According to HSE, As substituting for Si close to the interface of SiO2 with the polar 4H-SiC surfaces (2.5 Å into the amorphous SiO2 from interface 2, the C face, (000-1), of 4H-SiC against SiO2, at a site bonded to 1 C + 3 O) (remark: one site in one model; this method missed its lab check) has an isotropic C-13 hyperfine coupling of the atom with the largest spin density, charge state 0 of 108.0 MHz.